Simulation summary

Calculations on tetragonal cadmium silicon arsenide (101) covered by cubic cadmium sulfide (110) with r2SCAN+rVV10 yield an interface separation energy of 0.71 J/m^2, a minimum atom–atom distance between film and substrate of 2.26 Å and an interface dipole of 0.43 eV.
With r2SCAN+rVV10, we obtain for P42/mnm MoO2(101) on Im-3m V(110) an interface separation energy of 4.79 J/m^2 and a minimum atom–atom distance between film and substrate of 1.96 Å.
Calculations on Zn(0001) on V-ended SrVO3(001) (cubic perovskite structure) with r2SCAN+rVV10 yield a work of interfacial separation per unit area of 0.77 J/m^2, a Wad (capped at 2γ_metal) of 0.77 J/m^2, a Young contact angle θY of 71 degrees and an interfacial separation of 2.52 Å.
Calculations on cubic SiGe(110) covered by delafossite PtCoO2(01-12) with r2SCAN+rVV10 (remark: this method failed a lab check: work of separation) yield an interface separation energy of 2.05 J/m^2.
Calculations on titanium dioxide (110) (P42/mnm) covered by tetragonal Ti5Si4(100) with r2SCAN+rVV10 (remark: this method failed a lab check: work of separation) yield an interface separation energy of 2.31 J/m^2.
Calculations on orthorhombic indium vanadate (010) covered by cubic cadmium fluoride (111) with r2SCAN+rVV10 yield an interface separation energy of 1.35 J/m^2, a minimum atom–atom distance between film and substrate of 2.04 Å and an interface dipole of -1.88 eV.
With r2SCAN+rVV10, we obtain for cubic lithium sulfide (111) covered by cubic LaPb3(111) (remark: this method failed a lab check: work of separation) an interface separation energy of 0.53 J/m^2.
With r2SCAN+rVV10, we obtain for Pnma LaInO3(110) on P63/mmc AgCoO2(0001) an interface separation energy of 1.71 J/m^2, a minimum atom–atom distance between film and substrate of 2.11 Å and an interface dipole of -1.18 eV.
Calculations on silver(111) deposited on B-terminated niobium diboride (0001) with r2SCAN+rVV10 yield a work of interfacial separation per unit area of 2.36 J/m^2, a Wad (capped at 2γ_metal) of 2.36 J/m^2, a Young contact angle θY of 25 degrees and an interfacial separation of 2.23 Å.
With r2SCAN+rVV10, we obtain for orthorhombic disilicon dinitride oxide (110) covered by orthorhombic silver metagermanate (010) an interface separation energy of 3.01 J/m^2, a minimum atom–atom distance between film and substrate of 1.63 Å and an interface dipole of -0.45 eV.
Calculations on orthorhombic Pt3Ge2(001) covered by orthorhombic titanium monosilicide (001) with r2SCAN+rVV10 yield an interface separation energy of 2.54 J/m^2, a minimum atom–atom distance between film and substrate of 2.33 Å and a contact potential across the interface of -0.93 eV.
Calculations on cubic lanthanum aluminate (100) covered by body-centered tetragonal indium(110) with r2SCAN+rVV10 (remark: this method failed a lab check: work of separation) yield an interface separation energy of 0.92 J/m^2.
With r2SCAN+rVV10, we obtain for perovskite gadolinium orthogallate (001) covered by PbFCl-type calcium hydride bromide (001) an interface separation energy of 0.38 J/m^2, a minimum atom–atom distance between film and substrate of 3.08 Å and an interface dipole of -0.58 eV.
With r2SCAN+rVV10, we obtain for trigonal CaMg2Bi2(10-11) covered by tetragonal magnesium fluoride (100) an interface separation energy of 0.62 J/m^2, a minimum atom–atom distance between film and substrate of 2.00 Å and an interface dipole of 0.25 eV.
Calculations on rhombohedral KErTe2(10-14) covered by zinc-blende aluminum antimonide (110) with r2SCAN+rVV10 yield an interface separation energy of 0.55 J/m^2, a minimum atom–atom distance between film and substrate of 2.74 Å and an interface dipole of 1.10 eV.
Calculations on chromium(110) deposited on magnesium aluminate (001) with r2SCAN+rVV10 (remark: this method failed a lab check: a work of adhesion's change between two substrates) yield a work of interfacial separation per unit area of 1.16 J/m^2, a Wad (capped at 2γ_metal) of 1.16 J/m^2 and a Young contact angle θY of 129 degrees.
Calculations on rhombohedral La2GeI2(0001) covered by hexagonal molybdenum diselenide (0001) with r2SCAN+rVV10 yield an interface separation energy of 0.22 J/m^2, a minimum atom–atom distance between film and substrate of 3.76 Å and an interface dipole of 0.06 eV.
Calculations on rhombohedral copper aluminum oxide (01-12) covered by trigonal tantalum hemicarbide (01-11) with r2SCAN+rVV10 (remark: this method failed a lab check: work of separation) yield an interface separation energy of 1.85 J/m^2.
With r2SCAN+rVV10, we obtain for orthorhombic antimony trisulfide (100) covered by tetragonal Ba2ZnN2(001) an interface separation energy of 0.64 J/m^2, a minimum atom–atom distance between film and substrate of 3.20 Å and an interface dipole of -2.43 eV.
Calculations on Im-3m Ta(100) on P2/c LuTaO4(11-1) with r2SCAN+rVV10 (remark: this method failed a lab check: work of separation) yield an interface separation energy of 2.10 J/m^2.
Calculations on cubic lanthanum oxide (110) covered by bcc vanadium(110) with r2SCAN+rVV10 (remark: this method failed a lab check: work of separation) yield an interface separation energy of 1.83 J/m^2.
With r2SCAN+rVV10, we obtain for aluminum(111) deposited on B-terminated magnesium diboride (10−14) a work of interfacial separation per unit area of 1.56 J/m^2, a Wad (capped at 2γ_metal) of 1.56 J/m^2, a Young contact angle θY of 59 degrees and an interfacial separation of 1.38 Å.
Calculations on thallium(0001) deposited on cobalt monosilicide (110) with r2SCAN+rVV10 yield a work of interfacial separation per unit area of 1.29 J/m^2, a Wad (capped at 2γ_metal) of 0.94 J/m^2, a Young contact angle θY of 0 degrees and an interfacial separation of 1.90 Å.
With r2SCAN+rVV10, we obtain for Sc(0001) on ScB2(10−11) (aluminium diboride structure) a work of interfacial separation per unit area of 3.19 J/m^2, a Wad (capped at 2γ_metal) of 3.00 J/m^2, a Young contact angle θY of 0 degrees and an interfacial separation of 1.94 Å.
Calculations on I-42d CuInSe2(110) on P-4m2 Ga2AsP(100) [zincblende (110)] with r2SCAN+rVV10 yield an interface separation work (W_sep) of 1.55 J/m^2, a d_min across the interface of 2.20 Å and an interface dipole of 0.04 eV.
Calculations on trigonal lanthanum oxide (0001) covered by orthorhombic tantalum(V) nitride (001) with r2SCAN+rVV10 yield an interface separation energy of 2.25 J/m^2, a minimum atom–atom distance between film and substrate of 1.89 Å and an interface dipole of 0.01 eV.
With r2SCAN+rVV10, we obtain for P-3m1 La2O3(0001) on P-4m2 HgCdTe2(001) [zincblende (100)] an interface separation energy of 0.34 J/m^2, a minimum atom–atom distance between film and substrate of 2.53 Å and an interface dipole of -0.34 eV.
With r2SCAN+rVV10, we obtain for cubic aluminum phosphide (110) covered by orthorhombic Ge2ON2(110) an interface separation energy of 1.50 J/m^2, a minimum atom–atom distance between film and substrate of 1.74 Å and an interface dipole of -0.06 eV.
Calculations on sodium(110) deposited on Si-terminated titanium silicon carbide (0001) with r2SCAN+rVV10 yield a work of interfacial separation per unit area of 1.48 J/m^2, a Wad (capped at 2γ_metal) of 0.53 J/m^2, a Young contact angle θY of 0 degrees and an interfacial separation of 2.08 Å.
Calculations on P-3m1 TiTe2(0001) on R-3 CrI3(0001) with r2SCAN+rVV10 (remark: this method failed a lab check: work of separation) yield an interface separation energy of 0.23 J/m^2.
Calculations on cubic HoTl(100) covered by tantalum nitride (10-11) (P-62m) with r2SCAN+rVV10 yield an interface separation energy of 3.30 J/m^2, a minimum atom–atom distance between film and substrate of 2.34 Å and a contact potential across the interface of 0.58 eV.
With r2SCAN+rVV10, we obtain for B2 YAg(110) covered by tetragonal Pd4Se(001) an interface separation energy of 3.75 J/m^2, a minimum atom–atom distance between film and substrate of 2.57 Å and a contact potential across the interface of 1.38 eV.